Relaxed structures from a DFT study of EtSH adsorbed on TiN(111), with a full layer of F in the places of the next N

They can include metastable forms and reference structures, such as a clean host or a free molecule. Learned potentials proposed many of the starting structures, and made any amorphous part.

A slab (C2F12H6N36O12STi48), relaxed in r2SCAN+rVV10 with the first 48 atoms held:
117
Lattice="10.3475 0 0 -5.1737 8.9612 0 0 0 30" pbc="T T F"
O 1.725 0 5
O 6.898 0 5
O -0.862 1.494 5
O 4.311 1.494 5
O 1.725 2.987 5
O 6.898 2.987 5
O -0.862 4.481 5
O 4.311 4.481 5
O -3.449 5.974 5
O 1.725 5.974 5
O -0.862 7.468 5
O 4.311 7.468 5
Ti 3.449 0 5.95
Ti 8.623 0 5.95
Ti 0.862 1.494 5.95
Ti 6.036 1.494 5.95
Ti -1.725 2.987 5.95
Ti 3.449 2.987 5.95
Ti 0.862 4.481 5.95
Ti 6.036 4.481 5.95
Ti -1.725 5.974 5.95
Ti 3.449 5.974 5.95
Ti -4.311 7.468 5.95
Ti 0.862 7.468 5.95
N 0 0 7.17
N 5.174 0 7.17
N 2.587 1.494 7.17
N 7.761 1.494 7.17
N 0 2.987 7.17
N 5.174 2.987 7.17
N -2.587 4.481 7.17
N 2.587 4.481 7.17
N 0 5.974 7.17
N 5.174 5.974 7.17
N -2.587 7.468 7.17
N 2.587 7.468 7.17
Ti 1.725 0 8.389
Ti 6.898 0 8.389
Ti -0.862 1.494 8.389
Ti 4.311 1.494 8.389
Ti 1.725 2.987 8.389
Ti 6.898 2.987 8.389
Ti -0.862 4.481 8.389
Ti 4.311 4.481 8.389
Ti -3.449 5.974 8.389
Ti 1.725 5.974 8.389
Ti -0.862 7.468 8.389
Ti 4.311 7.468 8.389
N 3.455 0 9.624
N 8.625 0.004 9.636
N 0.86 1.5 9.625
N 6.036 1.494 9.617
N -1.719 2.988 9.624
N 3.451 2.992 9.635
N 0.863 4.481 9.618
N 6.034 4.487 9.625
N -1.722 5.979 9.636
N 3.454 5.975 9.625
N -4.311 7.468 9.617
N 0.86 7.474 9.626
Ti 5.181 0.015 10.874
Ti 2.581 1.479 10.865
Ti 7.747 1.508 10.87
Ti 0.007 3.003 10.873
Ti 5.193 2.981 10.871
Ti 2.573 4.495 10.873
Ti 7.754 4.467 10.868
Ti 0.019 5.968 10.873
Ti 5.181 5.99 10.871
Ti -2.601 7.481 10.872
Ti 2.58 7.454 10.869
Ti -5.156 8.956 10.872
N 6.896 2.984 12.03
N 1.724 5.972 12.031
N -3.449 8.957 12.029
N 6.887 0.005 12.098
N -0.857 1.505 12.113
N 4.323 1.485 12.091
N 1.713 2.995 12.099
N -0.851 4.473 12.095
N 4.316 4.492 12.113
N 6.887 5.981 12.096
N -0.858 7.479 12.116
N 4.322 7.461 12.094
Ti 3.385 0.029 13.182
Ti 0.917 1.448 13.177
Ti 6.062 1.545 13.178
Ti 3.442 2.962 13.169
Ti 8.557 3.012 13.177
Ti 6.086 4.437 13.179
Ti 0.888 4.539 13.184
Ti -1.734 5.953 13.17
Ti 3.386 6.002 13.183
Ti 0.914 7.421 13.185
Ti -4.287 7.52 13.178
Ti 3.44 8.94 13.172
F 0.001 2.985 14.349
F 5.175 0.007 14.352
F 10.33 0.016 14.44
F 7.778 1.486 14.433
F 5.155 2.999 14.438
F 2.62 4.465 14.421
F -0.031 5.989 14.438
F 5.178 5.98 14.352
F -2.57 7.457 14.43
F 2.592 1.523 14.488
F -2.58 4.503 14.481
F 2.6 7.495 14.479
H -1.094 4.15 16.445
H 1.454 3.163 16.526
H -0.621 1.672 16.654
H 8.195 2.11 17.414
C -0.709 3.712 17.365
C -1.068 2.242 17.471
S 1.081 4.039 17.474
H -1.134 4.279 18.195
H -0.713 1.818 18.41

A slab (C2F12H6N36O12STi48), relaxed in r2SCAN+rVV10 with the first 48 atoms held:
117
Lattice="10.3475 0 0 -5.1737 8.9612 0 0 0 30" pbc="T T F"
O 1.725 0 5
O 6.898 0 5
O -0.862 1.494 5
O 4.311 1.494 5
O 1.725 2.987 5
O 6.898 2.987 5
O -0.862 4.481 5
O 4.311 4.481 5
O -3.449 5.974 5
O 1.725 5.974 5
O -0.862 7.468 5
O 4.311 7.468 5
Ti 3.449 0 5.95
Ti 8.623 0 5.95
Ti 0.862 1.494 5.95
Ti 6.036 1.494 5.95
Ti -1.725 2.987 5.95
Ti 3.449 2.987 5.95
Ti 0.862 4.481 5.95
Ti 6.036 4.481 5.95
Ti -1.725 5.974 5.95
Ti 3.449 5.974 5.95
Ti -4.311 7.468 5.95
Ti 0.862 7.468 5.95
N 0 0 7.17
N 5.174 0 7.17
N 2.587 1.494 7.17
N 7.761 1.494 7.17
N 0 2.987 7.17
N 5.174 2.987 7.17
N -2.587 4.481 7.17
N 2.587 4.481 7.17
N 0 5.974 7.17
N 5.174 5.974 7.17
N -2.587 7.468 7.17
N 2.587 7.468 7.17
Ti 1.725 0 8.389
Ti 6.898 0 8.389
Ti -0.862 1.494 8.389
Ti 4.311 1.494 8.389
Ti 1.725 2.987 8.389
Ti 6.898 2.987 8.389
Ti -0.862 4.481 8.389
Ti 4.311 4.481 8.389
Ti -3.449 5.974 8.389
Ti 1.725 5.974 8.389
Ti -0.862 7.468 8.389
Ti 4.311 7.468 8.389
N 3.455 0.001 9.624
N 8.625 0.005 9.635
N 0.86 1.5 9.626
N 6.036 1.494 9.618
N -1.719 2.988 9.624
N 3.451 2.992 9.635
N 0.863 4.481 9.617
N 6.034 4.487 9.626
N -1.723 5.979 9.635
N 3.454 5.975 9.624
N -4.311 7.468 9.617
N 0.86 7.474 9.626
Ti 5.179 0.017 10.873
Ti 2.581 1.48 10.867
Ti 7.747 1.508 10.871
Ti 0.005 3.004 10.874
Ti 5.191 2.981 10.874
Ti 2.573 4.495 10.872
Ti 7.755 4.467 10.867
Ti 0.018 5.968 10.871
Ti 5.179 5.991 10.871
Ti -2.6 7.483 10.873
Ti 2.582 7.454 10.869
Ti -5.155 8.955 10.871
N 6.898 2.984 12.032
N 1.724 5.971 12.032
N -3.448 8.959 12.034
N 6.888 0.007 12.098
N -0.859 1.505 12.114
N 4.322 1.487 12.091
N 1.714 2.995 12.1
N -0.852 4.472 12.089
N 4.316 4.492 12.115
N 6.888 5.982 12.098
N -0.859 7.479 12.115
N 4.32 7.46 12.089
Ti 3.39 0.033 13.183
Ti 0.911 1.451 13.178
Ti 6.057 1.546 13.18
Ti 3.443 2.962 13.174
Ti 8.559 3.017 13.182
Ti 6.088 4.438 13.181
Ti 0.882 4.536 13.179
Ti -1.729 5.946 13.168
Ti 3.387 6.002 13.18
Ti 0.913 7.424 13.18
Ti -4.295 7.521 13.175
Ti 3.442 8.937 13.172
F 5.183 0.002 14.346
F 10.327 0.015 14.444
F 7.779 1.484 14.426
F 0.001 2.993 14.355
F 5.156 3.005 14.438
F 2.602 4.472 14.427
F -0.024 5.993 14.447
F 5.175 5.98 14.355
F -2.574 7.452 14.422
F 2.589 1.522 14.48
F -2.578 4.509 14.484
F 2.597 7.491 14.48
H 1.671 0.119 16.391
H -1.292 7.526 16.604
H -3.693 6.569 16.689
H 5.244 7.419 17.329
C -3.294 8.591 17.341
C -4.027 7.269 17.457
S -1.488 8.457 17.552
H 1.573 0.319 18.131
H -3.853 6.807 18.429

A slab (C2F12H6N36O12STi48), relaxed in r2SCAN+rVV10 with the first 48 atoms held:
117
Lattice="10.3475 0 0 -5.1737 8.9612 0 0 0 30" pbc="T T F"
O 1.725 0 5
O 6.898 0 5
O -0.862 1.494 5
O 4.311 1.494 5
O 1.725 2.987 5
O 6.898 2.987 5
O -0.862 4.481 5
O 4.311 4.481 5
O -3.449 5.974 5
O 1.725 5.974 5
O -0.862 7.468 5
O 4.311 7.468 5
Ti 3.449 0 5.95
Ti 8.623 0 5.95
Ti 0.862 1.494 5.95
Ti 6.036 1.494 5.95
Ti -1.725 2.987 5.95
Ti 3.449 2.987 5.95
Ti 0.862 4.481 5.95
Ti 6.036 4.481 5.95
Ti -1.725 5.974 5.95
Ti 3.449 5.974 5.95
Ti -4.311 7.468 5.95
Ti 0.862 7.468 5.95
N 0 0 7.17
N 5.174 0 7.17
N 2.587 1.494 7.17
N 7.761 1.494 7.17
N 0 2.987 7.17
N 5.174 2.987 7.17
N -2.587 4.481 7.17
N 2.587 4.481 7.17
N 0 5.974 7.17
N 5.174 5.974 7.17
N -2.587 7.468 7.17
N 2.587 7.468 7.17
Ti 1.725 0 8.389
Ti 6.898 0 8.389
Ti -0.862 1.494 8.389
Ti 4.311 1.494 8.389
Ti 1.725 2.987 8.389
Ti 6.898 2.987 8.389
Ti -0.862 4.481 8.389
Ti 4.311 4.481 8.389
Ti -3.449 5.974 8.389
Ti 1.725 5.974 8.389
Ti -0.862 7.468 8.389
Ti 4.311 7.468 8.389
N 3.455 0.001 9.624
N 8.625 0.005 9.635
N 0.86 1.5 9.625
N 6.036 1.494 9.617
N -1.719 2.988 9.624
N 3.451 2.992 9.635
N 0.863 4.481 9.617
N 6.034 4.487 9.626
N -1.722 5.979 9.635
N 3.455 5.975 9.625
N -4.311 7.469 9.617
N 0.861 7.474 9.626
Ti 5.181 0.016 10.873
Ti 2.58 1.48 10.865
Ti 7.746 1.508 10.87
Ti 0.007 3.004 10.873
Ti 5.191 2.981 10.873
Ti 2.573 4.494 10.873
Ti 7.754 4.467 10.867
Ti 0.019 5.969 10.87
Ti 5.181 5.991 10.873
Ti -2.601 7.481 10.873
Ti 2.581 7.455 10.87
Ti -5.156 8.955 10.873
N 6.898 2.985 12.032
N 1.725 5.971 12.034
N -3.451 8.957 12.035
N 6.887 0.006 12.097
N -0.857 1.504 12.114
N 4.323 1.489 12.09
N 1.714 2.996 12.096
N -0.852 4.472 12.089
N 4.316 4.49 12.115
N 6.888 5.982 12.098
N -0.858 7.479 12.113
N 4.321 7.461 12.093
Ti 3.39 0.034 13.175
Ti 0.916 1.455 13.178
Ti 6.062 1.544 13.177
Ti 3.438 2.961 13.174
Ti 8.562 3.013 13.179
Ti 6.087 4.44 13.179
Ti 0.884 4.533 13.178
Ti -1.729 5.948 13.167
Ti 3.389 6.002 13.183
Ti 0.912 7.424 13.181
Ti -4.294 7.517 13.182
Ti 3.439 8.938 13.173
F 5.173 0.006 14.357
F 10.326 0.029 14.43
F 7.777 1.486 14.429
F 0.002 2.993 14.355
F 5.156 2.999 14.436
F 2.602 4.469 14.428
F -0.022 5.987 14.442
F 5.178 5.972 14.352
F -2.558 7.461 14.419
F 2.595 1.508 14.489
F -2.576 4.503 14.482
F 2.593 7.49 14.478
H -2.737 5.997 16.532
H -3.467 8.65 16.548
H -1.05 7.874 16.67
C -2.624 6.603 17.43
H -0.476 6.427 17.501
C -1.238 7.211 17.517
S -3.967 7.835 17.491
H -2.821 5.954 18.286
H -1.121 7.792 18.432

A slab (C2F12H6N36O12STi48), relaxed in r2SCAN+rVV10 with the first 48 atoms held:
117
Lattice="10.3475 0 0 -5.1737 8.9612 0 0 0 30" pbc="T T F"
O 1.725 0 5
O 6.898 0 5
O -0.862 1.494 5
O 4.311 1.494 5
O 1.725 2.987 5
O 6.898 2.987 5
O -0.862 4.481 5
O 4.311 4.481 5
O -3.449 5.974 5
O 1.725 5.974 5
O -0.862 7.468 5
O 4.311 7.468 5
Ti 3.449 0 5.95
Ti 8.623 0 5.95
Ti 0.862 1.494 5.95
Ti 6.036 1.494 5.95
Ti -1.725 2.987 5.95
Ti 3.449 2.987 5.95
Ti 0.862 4.481 5.95
Ti 6.036 4.481 5.95
Ti -1.725 5.974 5.95
Ti 3.449 5.974 5.95
Ti -4.311 7.468 5.95
Ti 0.862 7.468 5.95
N 0 0 7.17
N 5.174 0 7.17
N 2.587 1.494 7.17
N 7.761 1.494 7.17
N 0 2.987 7.17
N 5.174 2.987 7.17
N -2.587 4.481 7.17
N 2.587 4.481 7.17
N 0 5.974 7.17
N 5.174 5.974 7.17
N -2.587 7.468 7.17
N 2.587 7.468 7.17
Ti 1.725 0 8.389
Ti 6.898 0 8.389
Ti -0.862 1.494 8.389
Ti 4.311 1.494 8.389
Ti 1.725 2.987 8.389
Ti 6.898 2.987 8.389
Ti -0.862 4.481 8.389
Ti 4.311 4.481 8.389
Ti -3.449 5.974 8.389
Ti 1.725 5.974 8.389
Ti -0.862 7.468 8.389
Ti 4.311 7.468 8.389
N 3.455 0.001 9.625
N 8.625 0.004 9.635
N 0.86 1.499 9.625
N 6.036 1.494 9.617
N -1.719 2.988 9.625
N 3.452 2.992 9.635
N 0.863 4.481 9.617
N 6.034 4.487 9.625
N -1.722 5.979 9.635
N 3.455 5.975 9.625
N -4.311 7.468 9.617
N 0.861 7.474 9.625
Ti 5.182 0.015 10.873
Ti 2.579 1.48 10.866
Ti 7.746 1.507 10.871
Ti 0.009 3.003 10.873
Ti 5.192 2.981 10.872
Ti 2.574 4.494 10.873
Ti 7.754 4.468 10.868
Ti 0.019 5.969 10.871
Ti 5.182 5.99 10.873
Ti -2.601 7.481 10.873
Ti 2.58 7.455 10.869
Ti -5.156 8.956 10.873
N 6.898 2.984 12.032
N 1.724 5.972 12.033
N -3.451 8.958 12.034
N 6.887 0.006 12.095
N -0.856 1.503 12.113
N 4.323 1.488 12.093
N 1.715 2.995 12.094
N -0.851 4.473 12.092
N 4.317 4.49 12.115
N 6.888 5.981 12.096
N -0.857 7.478 12.114
N 4.322 7.461 12.095
Ti 3.389 0.029 13.177
Ti 0.917 1.455 13.179
Ti 6.064 1.542 13.178
Ti 3.437 2.963 13.173
Ti 8.562 3.011 13.179
Ti 6.088 4.439 13.178
Ti 0.889 4.53 13.178
Ti -1.734 5.95 13.169
Ti 3.387 6 13.182
Ti 0.915 7.426 13.18
Ti -4.288 7.517 13.18
Ti 3.436 8.939 13.174
F 5.174 0.004 14.356
F 10.328 0.024 14.423
F 7.778 1.486 14.432
F 0.003 2.993 14.355
F 5.157 3 14.435
F 2.605 4.469 14.432
F -0.018 5.986 14.435
F 5.177 5.973 14.353
F -2.562 7.459 14.432
F 2.598 1.509 14.487
F -2.572 4.499 14.481
F 2.595 7.488 14.478
H 6.708 5.774 16.384
H -3.362 8.462 16.638
H -1.365 6.835 16.737
C -3.335 6.186 17.346
H -1.427 5.184 17.362
C -1.826 6.194 17.491
S -4.106 7.824 17.557
H 6.547 5.573 18.12
H -1.528 6.563 18.473

A slab (C2F12H6N36O12STi48), relaxed in rev-vdW-DF2 with the first 48 atoms held:
117
Lattice="10.362 0 0 -5.181 8.9737 0 0 0 30.042" pbc="T T F"
O 1.727 0 5.007
O 6.908 0 5.007
O -0.863 1.496 5.007
O 4.317 1.496 5.007
O 1.727 2.991 5.007
O 6.908 2.991 5.007
O -0.863 4.487 5.007
O 4.317 4.487 5.007
O -3.454 5.982 5.007
O 1.727 5.982 5.007
O -0.863 7.479 5.007
O 4.317 7.479 5.007
Ti 3.454 0 5.958
Ti 8.635 0 5.958
Ti 0.863 1.496 5.958
Ti 6.045 1.496 5.958
Ti -1.727 2.991 5.958
Ti 3.454 2.991 5.958
Ti 0.863 4.487 5.958
Ti 6.045 4.487 5.958
Ti -1.727 5.982 5.958
Ti 3.454 5.982 5.958
Ti -4.317 7.479 5.958
Ti 0.863 7.479 5.958
N 0 0 7.18
N 5.181 0 7.18
N 2.591 1.496 7.18
N 7.772 1.496 7.18
N 0 2.991 7.18
N 5.181 2.991 7.18
N -2.591 4.487 7.18
N 2.591 4.487 7.18
N 0 5.982 7.18
N 5.181 5.982 7.18
N -2.591 7.479 7.18
N 2.591 7.479 7.18
Ti 1.727 0 8.401
Ti 6.908 0 8.401
Ti -0.863 1.496 8.401
Ti 4.317 1.496 8.401
Ti 1.727 2.991 8.401
Ti 6.908 2.991 8.401
Ti -0.863 4.487 8.401
Ti 4.317 4.487 8.401
Ti -3.454 5.982 8.401
Ti 1.727 5.982 8.401
Ti -0.863 7.479 8.401
Ti 4.317 7.479 8.401
N 3.459 0.001 9.639
N 8.637 0.004 9.647
N 0.862 1.501 9.639
N 6.045 1.496 9.633
N -1.722 2.992 9.639
N 3.456 2.996 9.647
N 0.864 4.488 9.633
N 6.042 4.492 9.639
N -1.725 5.987 9.647
N 3.459 5.984 9.639
N -4.317 7.479 9.633
N 0.862 7.483 9.64
Ti 5.187 0.013 10.887
Ti 2.586 1.485 10.879
Ti 7.76 1.507 10.883
Ti 0.006 3.005 10.886
Ti 5.196 2.986 10.884
Ti 2.579 4.498 10.885
Ti 7.766 4.477 10.88
Ti 0.015 5.977 10.884
Ti 5.187 5.996 10.886
Ti -2.602 7.489 10.885
Ti 2.585 7.468 10.881
Ti -5.166 8.969 10.884
N 6.899 0.004 12.111
N -0.859 1.504 12.125
N 4.326 1.489 12.107
N 1.718 2.997 12.111
N 6.906 2.99 12.057
N -0.855 4.482 12.108
N 4.321 4.495 12.126
N 1.727 5.982 12.059
N 6.899 5.988 12.11
N -0.859 7.487 12.127
N 4.326 7.473 12.108
N -3.454 8.972 12.057
Ti 3.403 0.023 13.198
Ti 0.907 1.46 13.194
Ti 6.065 1.536 13.195
Ti 3.447 2.971 13.19
Ti 8.583 3.011 13.194
Ti 0.885 4.531 13.197
Ti 6.085 4.453 13.196
Ti -1.736 5.964 13.191
Ti 3.404 6.005 13.199
Ti 0.906 7.442 13.201
Ti -4.297 7.519 13.195
Ti 3.445 8.955 13.192
F 5.183 0.006 14.4
F 0.002 2.991 14.397
F 5.186 5.988 14.399
F 10.35 0.014 14.47
F 2.593 1.515 14.508
F 7.785 1.491 14.464
F 5.168 3.001 14.468
F -2.583 4.501 14.503
F 2.614 4.476 14.454
F -0.02 5.992 14.467
F -2.577 7.472 14.464
F 2.6 7.497 14.502
H -0.998 4.249 16.574
H 1.472 3.102 16.673
H -0.719 1.722 16.799
H 8.114 2.29 17.508
C -0.67 3.775 17.509
C -1.151 2.335 17.603
S 1.147 3.963 17.667
H -1.07 4.38 18.336
H -0.865 1.884 18.563

A slab (C2F12H6N36O12STi48), relaxed in vdW-DF2 with the first 48 atoms held:
117
Lattice="10.6041 0 0 -5.3021 9.1834 0 0 0 30.744" pbc="T T F"
O 1.768 0 5.124
O 7.069 0 5.124
O -0.883 1.531 5.124
O 4.418 1.531 5.124
O 1.768 3.061 5.124
O 7.069 3.061 5.124
O -0.883 4.592 5.124
O 4.418 4.592 5.124
O -3.535 6.122 5.124
O 1.768 6.122 5.124
O -0.883 7.653 5.124
O 4.418 7.653 5.124
Ti 3.534 0 6.098
Ti 8.837 0 6.098
Ti 0.883 1.531 6.098
Ti 6.186 1.531 6.098
Ti -1.768 3.061 6.098
Ti 3.534 3.061 6.098
Ti 0.883 4.592 6.098
Ti 6.186 4.592 6.098
Ti -1.768 6.122 6.098
Ti 3.534 6.122 6.098
Ti -4.418 7.653 6.098
Ti 0.883 7.653 6.098
N 0 0 7.348
N 5.302 0 7.348
N 2.651 1.531 7.348
N 7.953 1.531 7.348
N 0 3.061 7.348
N 5.302 3.061 7.348
N -2.651 4.592 7.348
N 2.651 4.592 7.348
N 0 6.122 7.348
N 5.302 6.122 7.348
N -2.651 7.653 7.348
N 2.651 7.653 7.348
Ti 1.768 0 8.597
Ti 7.069 0 8.597
Ti -0.883 1.531 8.597
Ti 4.418 1.531 8.597
Ti 1.768 3.061 8.597
Ti 7.069 3.061 8.597
Ti -0.883 4.592 8.597
Ti 4.418 4.592 8.597
Ti -3.535 6.122 8.597
Ti 1.768 6.122 8.597
Ti -0.883 7.653 8.597
Ti 4.418 7.653 8.597
N 3.539 0.001 9.861
N 8.838 0.004 9.868
N 0.882 1.535 9.862
N 6.186 1.531 9.856
N -1.763 3.062 9.86
N 3.536 3.065 9.868
N 0.884 4.592 9.856
N 6.184 4.596 9.862
N -1.766 6.126 9.868
N 3.539 6.123 9.861
N -4.418 7.654 9.856
N 0.883 7.657 9.862
Ti 5.306 0.012 11.14
Ti 2.648 1.52 11.132
Ti 7.942 1.542 11.136
Ti 0.004 3.074 11.139
Ti 5.316 3.056 11.137
Ti 2.641 4.603 11.138
Ti 7.949 4.582 11.133
Ti 0.014 6.117 11.136
Ti 5.307 6.135 11.139
Ti 2.647 7.642 11.135
Ti -2.662 7.664 11.138
Ti -5.289 9.178 11.137
N 7.063 0.005 12.395
N -0.881 1.537 12.406
N 4.425 1.526 12.388
N 1.761 3.067 12.394
N 7.068 3.059 12.354
N -0.877 4.588 12.389
N 4.421 4.598 12.407
N 1.768 6.122 12.355
N 7.062 6.128 12.394
N 4.425 7.649 12.388
N -0.882 7.66 12.408
N -3.534 9.18 12.354
Ti 3.495 0.024 13.503
Ti 0.919 1.501 13.497
Ti 6.198 1.563 13.5
Ti 3.53 3.041 13.496
Ti 8.795 3.082 13.497
Ti 0.898 4.628 13.5
Ti 6.219 4.565 13.501
Ti -1.773 6.104 13.494
Ti 3.496 6.144 13.503
Ti 0.918 7.625 13.503
Ti -4.408 7.686 13.5
Ti 3.53 9.165 13.496
F 5.303 0.004 14.722
F -0.001 3.059 14.716
F 5.306 6.125 14.721
F 10.595 0.014 14.779
F 2.65 1.547 14.812
F 7.963 1.527 14.766
F 5.294 3.07 14.777
F -2.646 4.603 14.81
F 2.668 4.585 14.757
F -0.014 6.133 14.777
F -2.641 7.648 14.766
F 2.656 7.668 14.804
H -0.8 4.764 16.832
H 1.283 3.018 16.998
H -1.277 2.267 17.068
H 8.008 3.257 17.706
C -1.546 2.983 17.848
C -0.663 4.236 17.775
S 1.154 3.903 18.01
H -0.904 4.932 18.58
H 9.161 2.486 18.814
